{"compound": "Ti2PtNiSi2", "space_group": "R3m", "system": "+1.2% uniaxial strain along [11-20]", "method": "PET-OMat-S+D3(BJ) (machine-learned potential)", "cell volume per atom [Å³/atom]": 15.4}
{"compound": "tetragonal In2GaPAs2", "space_group": "I-4m2", "method": "r²SCAN", "cell volume per atom [Å³/atom]": 25.6}
{"compound": "monoclinic Pd5Ag", "space_group": "C2/m", "system": "under biaxial strain of +2% in the (001) plane", "method": "PBEsol", "cell volume per atom [Å³/atom]": 15.2}
{"compound": "hexagonal LaAu", "space_group": "P6_3/mmc", "method": "r²SCAN", "cell volume per atom [Å³/atom]": 30.4}
{"compound": "trigonal HfV3S5Te3", "space_group": "P3m1", "method": "rev-vdW-DF2", "cell volume per atom [Å³/atom]": 20.8}
{"compound": "triclinic potassium hydrogen carbonate", "space_group": "P-1", "method": "PBEsol", "cell volume per atom [Å³/atom]": 12.6}
{"compound": "triclinic Zn4Cd6SeSTe8", "space_group": "P1", "method": "r²SCAN", "cell volume per atom [Å³/atom]": 30.7}
{"compound": "monoclinic NbWRu2Ni4Si10", "space_group": "C2", "system": "at 1.5 GPa", "method": "r²SCAN", "cell volume per atom [Å³/atom]": 14.2}